| formula | symmetry | theory | result |
|---|---|---|---|
| In2Ga4N3Sb3 | No. 156 | r²SCAN | heat of formation 0.08 eV per atom |
| Ba2Au3Ge | No. 25 | PET-MAD-S 1.6 (machine-learned potential) | volume per atom 28.2 Å³ per atom |